DFT results

Crystal	System	Functional	Average scandium–nitrogen bond length [Å]	Average scandium–carbon bond length [Å]	Intermolecular d_min(C···H) [Å]	Smallest intermolecular H–H separation [Å]	Smallest intermolecular C–C separation [Å]
solid Sc(C13H28N3)(C5H5)2 (C13H28N3 has SMILES CC(C)N=C([N-]C(C)C)N(C(C)C)C(C)C)	hypothetical molecular crystal isostructural with its yttrium counterpart, space group P21/c, 4 formula units per primitive cell	rev-vdW-DF2	2.204	2.518	2.66	2.16	3.55